At the HSE06 on r2SCAN+rVV10 geometries level, 3L MoS$_{2}$ (AbA/BcB/CbC) (stacking sequence read from the bottom up, capital letters denote anions) (remark: not checked against measurements) shows a layer 2 contribution to the CBM (layers counted from the bottom) of 0.00 % and a layer 3 contribution to the CBM (layers counted from the bottom) of 0.00 %.
According to HSE06 on r2SCAN geometries, an O atom (bonded to 1 In and 2 Zn at 1.88 to 2.06 Å) in non-crystalline In–Ga–Zn oxide with [In]:[Ga]:[Zn] = 1:1:2 (non-defective cell, melt-quench realization 3) (remark: such values missed their lab check; a learned potential made the glass) has a ¹⁷O quadrupole coupling C_Q (eQV_zz/h) of 4.16 MHz.
At the RPBE on r2SCAN geometries level, a substitutional Ru atom (RuMo) in molybdenum (space group Im$\bar{3}$m) (remark: not checked against measurements) shows an E$_{sol}$(Ru) vs. bulk Ru of 0.59 eV.
According to ωB97M-V/SMD//B3LYP-D4, Ge–Si bond cleavage in Ge(SiH$_{3}$)(OH)$_{2}$-SiH$_{3}$ (a cluster model of SiGe) by NH$_{3}$ in aqueous solution (direct mechanism with no adduct intermediate, 3 additional explicit waters, etchant concentration 1 mol/L) (remark: this method missed its lab check; ωB97M-V's barriers for Ge and SiGe are far above those from measured etch rates) has a free energy of activation ΔG$_{act}$ (25 °C, max. rise from reactants or any prior minimum) of 141.0 kJ/mol, a log₁₀(k$_{TST}$/s⁻¹) per bond (25 °C, [etchant] = 1 M) of -11.9 and a log10 of the dilute-limit bimolecular TST rate constant per bond in M⁻¹ s⁻¹ at 25 °C of -11.9.
At the detailed balance with unit sticking on rev-vdW-DF2 level, SiBr3I adsorbed on Si-terminated NbSi2(10-12) (remark: this method missed its lab check on binding energies) shows a desorption rate constant at 200 °C, log10(k/s⁻¹) of 10.4, a desorption rate constant at 300 °C, log10(k/s⁻¹) of 11.4 and a desorption rate constant at 400 °C, log10(k/s⁻¹) of 12.2.
At the transition-state theory on optB88-vdW//r2SCAN+rVV10 level, RuO4 adsorbed on a full inhibitor layer of 2,2,6,6-tetramethyl-3,5-heptanedione (enol) (bound by Hthd → C11H19O2* + ½ H2; 1.3 per nm²) on bare (111) face of copper (1.48 nm² surface unit cell) (remark: not checked against measurements; the inhibitors move aside, over an unknown barrier; with estimated vibrations) shows an E$_{a}$(molecular desorption, 250 °C) in the Arrhenius rate law of 3.21 eV, a log10 k$_{des}$ (k$_{des}$ in s⁻¹) for desorption of the intact molecule at 150 °C of -21.2, a log10 k$_{des}$ (k$_{des}$ in s⁻¹) for desorption of the intact molecule at 250 °C of -13.9 and a log10 k$_{des}$ (k$_{des}$ in s⁻¹) for desorption of the intact molecule at 350 °C of -8.9.
At the HSE06+rVV10 on r2SCAN+rVV10 geometries level, one Pt atom on free-standing single-layer h-BN from which one hexagonal ring of six atoms is removed (initial adsorption site, periodic layer of 66 atoms per supercell) shows an energy of the highest occupied state referenced to the atom-side vacuum level of -5.81 eV and a lowest unoccupied level relative to vacuum on the atom side of -2.78 eV.
At the r2SCAN on HSE06 geometries level, a pair made of a C-on-O substitution and a Si-on-Hf substitution (CO–SiHf) in monoclinic hafnium(IV) oxide (space group P2$_{1}$/c) (charge +3, spin 1/2, on the O site with 3 Hf at a mean 2.08 Å, about C1 symmetry, nucleus: Si with 4 O at 1.71 to 1.83 Å and 1 C at 1.84 Å, part of the defect, 1.84 Å from the atom with the most spin) shows a N↑ − N↓ in the atom's Voronoi cell of 0.022 electrons.